DFT results

scalar-relativistic r2SCAN run on free pair of neutral vanadium and lutetium atoms, head-on approach along the lowest potential curve found, at the stated c.m. energy (remark: not checked against measurements) finished: distance of closest approach r_0 at E = 300 eV = 0.830 Å, distance of closest approach r_0 at E = 1000 eV = 0.616 Å, distance of closest approach r_0 at E = 3000 eV = 0.4431 Å
scalar-relativistic r2SCAN run on free pair of neutral antimony and rhenium atoms, head-on approach along the lowest potential curve found, at the stated c.m. energy (remark: not checked against measurements) finished: distance of closest approach r_0 at E = 300 eV = 0.998 Å, distance of closest approach r_0 at E = 1000 eV = 0.748 Å, distance of closest approach r_0 at E = 3000 eV = 0.551 Å
scalar-relativistic CCSD(T) run on free pair of neutral hydrogen and bromine atoms, head-on approach along the lowest potential curve found, at the stated c.m. energy (remark: not checked against measurements) finished: distance of closest approach r_0 at E = 1 eV = 0.997 Å, distance of closest approach r_0 at E = 3 eV = 0.948 Å, distance of closest approach r_0 at E = 10 eV = 0.836 Å, distance of closest approach r_0 at E = 30 eV = 0.678 Å, distance of closest approach r_0 at E = 100 eV = 0.4682 Å, distance of closest approach r_0 at E = 300 eV = 0.2978 Å
scalar-relativistic r2SCAN run on an isolated pair of neutral Y and Tc atoms, lowest electronic state found, head-on collision, by centre-of-mass energy (remark: not checked against measurements; r2SCAN's free Tc atom has a configuration that isn't the lowest in CCSD(T)) finished: distance of closest approach r_0 at E = 1 eV = 1.713 Å, distance of closest approach r_0 at E = 3 eV = 1.652 Å, distance of closest approach r_0 at E = 10 eV = 1.522 Å, distance of closest approach r_0 at E = 30 eV = 1.350 Å, distance of closest approach r_0 at E = 100 eV = 1.121 Å, distance of closest approach r_0 at E = 300 eV = 0.904 Å